DFT results

GFN1-xTB (tight binding) gives Al3BAs2P2 (space group Cm) a polycrystalline longitudinal elastic wave velocity vl of 6.425 km/s, a vt (polycrystal) of 3.520 km/s and an elastic Debye temperature θD of 437.1 K.

LDA gives Ag2HgGeTe3S (space group P1) (remark: doubtful: it includes the strain energy of another functional's geometry) a mixing enthalpy with respect to I-4 Ag2HgGeTe4 and I-4 Ag2HgGeS4 of 18.07 meV atom⁻¹.